First-principles data

| compound | symmetry | functional | result |
|---|---|---|---|
| LaCeRu$_2$Sn$_2$ | P-6m2 | PET-OMat-S (machine-learned potential) | E$_{form}$ -0.39 eV atom⁻¹ |
| HgZn | P-6m2 | PET-OMAD-S (machine-learned potential) | volume 18.8 Å³/atom |